Calculated properties

crystal & method & remark & result \\
\hline
cubic SiGe(110)/tetragonal CuInS$_2$(110) interface & r2SCAN+rVV10 & - & ideal work of separation (W$_{sep}$) 1.97 J m⁻²; shortest interfacial contact distance 2.23 angstrom; interfacial dipole shift 0.242 eV \\
Cmcm TaB(010) on Fm-3m Au(100) & r2SCAN+rVV10 & - & ideal work of separation (W$_{sep}$) 3.97 J m⁻²; shortest interfacial contact distance 2.64 angstrom; work function of TaB minus that of Au -0.931 eV \\
hexagonal InGaO$_3$(11$\bar{2}$0)/cubic AgCl(110) interface & r2SCAN+rVV10 & - & ideal work of separation (W$_{sep}$) 1.02 J m⁻²; shortest interfacial contact distance 2.28 angstrom; interfacial dipole shift -0.948 eV \\
hexagonal Pd$_2$Si(10$\bar{1}$0)/hexagonal GdInO$_3$(11$\bar{2}$0) interface, lattice match 2 & r2SCAN+rVV10 & this method failed a lab check: work of separation & ideal work of separation (W$_{sep}$) 1.76 J m⁻² \\
hexagonal HfB$_2$(10$\bar{1}$1)/orthorhombic BaTiO$_3$(100) interface & r2SCAN+rVV10 & this method failed a lab check: work of separation & ideal work of separation (W$_{sep}$) 2.00 J m⁻² \\
tetragonal TiAl(101)/trigonal GaPO$_4$(10$\bar{1}$0) interface, lattice match 3 & r2SCAN+rVV10 & this method failed a lab check: work of separation & ideal work of separation (W$_{sep}$) 1.33 J m⁻² \\
trigonal Te(10$\bar{1}$0)/cubic Ge(100) interface & r2SCAN+rVV10 & - & ideal work of separation (W$_{sep}$) 0.776 J m⁻²; shortest interfacial contact distance 2.61 angstrom; interfacial dipole shift -0.136 eV \\
fcc Ag(110)/orthorhombic Sb$_2$Se$_3$(100) interface & r2SCAN+rVV10 & this method failed a lab check: work of separation & ideal work of separation (W$_{sep}$) 0.764 J m⁻² \\
P4/nmm SrHBr(001) on Fm-3m MgO(100) & r2SCAN+rVV10 & - & ideal work of separation (W$_{sep}$) 0.277 J m⁻²; shortest interfacial contact distance 3.15 angstrom; interfacial dipole shift -0.242 eV \\
P63/mmc BN(0001) on Pnma GeS(100) & r2SCAN+rVV10 & - & ideal work of separation (W$_{sep}$) 0.353 J m⁻²; shortest interfacial contact distance 3.36 angstrom; interfacial dipole shift -0.279 eV \\
orthorhombic Sr$_2$Nb$_2$O$_7$(010)/2H-AgAlO$_2$(10$\bar{1}$0) interface & r2SCAN+rVV10 & - & ideal work of separation (W$_{sep}$) 0.773 J m⁻²; shortest interfacial contact distance 2.35 angstrom; interfacial dipole shift -0.949 eV \\
tetragonal CuAl$_2$(101)/cubic RbCl(100) interface & r2SCAN+rVV10 & this method failed a lab check: work of separation & ideal work of separation (W$_{sep}$) 0.274 J m⁻² \\
orthorhombic ZrPtGe(001)/bcc V(110) interface & r2SCAN+rVV10 & - & ideal work of separation (W$_{sep}$) 4.47 J m⁻²; shortest interfacial contact distance 2.40 angstrom; work function of ZrPtGe minus that of V -0.441 eV \\
stannite Cu$_2$CdGeTe$_4$(001)/cubic InP(100) interface, lattice match 2 & r2SCAN+rVV10 & - & ideal work of separation (W$_{sep}$) 1.36 J m⁻²; shortest interfacial contact distance 2.24 angstrom; interfacial dipole shift -0.481 eV \\
rhombohedral Al$_4$C$_3$(0001)/rhombohedral La$_4$Ti$_3$O$_{12}$(0001) interface & r2SCAN+rVV10 & - & ideal work of separation (W$_{sep}$) 1.30 J m⁻²; shortest interfacial contact distance 2.07 angstrom; interfacial dipole shift 1.43 eV \\
P63/mmc Ti2AlC(0001) on Fm-3m Rh(111) & r2SCAN+rVV10 & - & ideal work of separation (W$_{sep}$) 6.04 J m⁻²; shortest interfacial contact distance 2.37 angstrom; work function of Ti$_2$AlC minus that of Rh -0.422 eV \\
rhombohedral PdCoO$_2$(0001)/hexagonal Re(0001) interface, lattice match 2 & r2SCAN+rVV10 & - & ideal work of separation (W$_{sep}$) 6.37 J m⁻²; shortest interfacial contact distance 2.70 angstrom; work function of PdCoO$_2$ minus that of Re -0.410 eV \\
hexagonal Hf(10$\bar{1}$0)/monoclinic Nb$_2$Se$_3$(10$\bar{1}$) interface & r2SCAN+rVV10 & - & ideal work of separation (W$_{sep}$) 2.35 J m⁻²; shortest interfacial contact distance 2.61 angstrom; work function of Hf minus that of Nb$_2$Se$_3$ -0.791 eV \\
rhombohedral InSe(0001)/orthorhombic Ag$_2$O$_3$(010) interface, lattice match 2 & r2SCAN+rVV10 & - & ideal work of separation (W$_{sep}$) 0.726 J m⁻²; shortest interfacial contact distance 1.78 angstrom; interfacial dipole shift -1.26 eV \\
trigonal AgScSe$_2$(0001)/trigonal SrMg$_2$As$_2$(0001) interface, lattice match 2 & r2SCAN+rVV10 & - & ideal work of separation (W$_{sep}$) 1.42 J m⁻²; shortest interfacial contact distance 2.61 angstrom; interfacial dipole shift -0.129 eV \\
Au(111)/Ta-terminated ε-Fe2N-type Ta$_2$N(0001) & r2SCAN+rVV10 & - & separation work 4.00 J m⁻²; metal–substrate work of adhesion W$_a$ (not exceeding 2σ_metal) 2.45 J m⁻²; angle of contact 0 °; film–substrate separation 2.10 angstrom \\
cubic Mg$_3$NF$_3$(100)/skutterudite IrAs$_3$(100) interface & r2SCAN+rVV10 & - & ideal work of separation (W$_{sep}$) 0.715 J m⁻²; shortest interfacial contact distance 2.05 angstrom; interfacial dipole shift -1.73 eV \\
Cmcm HfSi2(021) on Im-3m V(100) & r2SCAN+rVV10 & - & ideal work of separation (W$_{sep}$) 4.05 J m⁻²; shortest interfacial contact distance 2.34 angstrom; work function of HfSi$_2$ minus that of V 1.06 eV \\
tetragonal VNi$_3$(101)/cubic LaAlO$_3$(110) interface & r2SCAN+rVV10 & this method failed a lab check: work of separation & ideal work of separation (W$_{sep}$) 2.39 J m⁻² \\